DFT results

* Si(111), with one H on each top Si atom, etch step (*Si)3Si• + NF3(g) → (*Si)3SiF + NF2(g) (the dangling bond taking F from NF3), 1.15 nm² cell: HSE06-D3(BJ)//r²SCAN+rVV10 with a CCSD(T) cluster correction (remark: not checked against measurements) adsorption energy before reaction (negative if bound) -0.12 eV, reaction energy (from the separated reactants to the separated products) -3.34 eV, reaction energy (from the separated reactants to the adsorbed products, before desorption) -3.44 eV, desorption energy of the gaseous product 0.11 eV
* α-quartz SiO2(0001) with 9.7 geminal silanols per nm², etch step (*O)SiF3 + H2S(g) → *OH + SiF3(SH)(g) (H2S breaking the last Si-O back bond; once the site has reacted with 1 HF), 1.44 nm² cell: rev-vdW-DF2//r²SCAN+rVV10 (remark: not checked against measurements) adsorption energy before reaction (negative if bound) -0.41 eV, reaction energy (from the separated reactants to the separated products) 0.50 eV, reaction energy (from the separated reactants to the adsorbed products, before desorption) 0.16 eV, desorption energy of the gaseous product 0.34 eV